Computed values

hydroxylated (1̄11) surface of monoclinic HfO₂ with 2.3 terminal and 2.3 bridging OH groups per nm², Hf atom (in Cl3Hf; bonded to 3 Cl, and to 3 O of the surface) of the adsorbed product of the step O-H* + HfCl4 → O-HfCl3* + HCl, at a coverage of 0.76/nm²
functional: r2SCAN ΔSCF on r2SCAN+rVV10 geometries
remark: its lab check passed, but had no case like this; its calibration, in a metal, may not carry over; the product may have lower forms; less sure for a transition metal in a compound
Hf 4f7/2 XPS peak position on a binding-energy scale zeroed at the adsorbate-free surface's vacuum level and calibrated with one measured line: 21.97 eV